Calculated properties

Q: What does HSE06 give for a neutral Se-on-S antisite defect in tetragonal Zn₄SSe₂Te (space group I-4) (32 atoms per supercell)?
A: The computed maximum bandgap in the neighbourhood of the Fermi energy is 2.345 eV and the computed gap between the highest occupied and lowest unoccupied levels is 2.345 eV.

Task: estimate the HSE06 result for Mg incorporated on the Bi sublattice in tetragonal bismuth oxytelluride (Bi₂O₂Te) (space group I4/mmm) (Mg doping level: 5.56%).
Answer: computed maximum bandgap in the neighbourhood of the Fermi energy 0.334 eV and computed gap between the highest occupied and lowest unoccupied levels 0.000 eV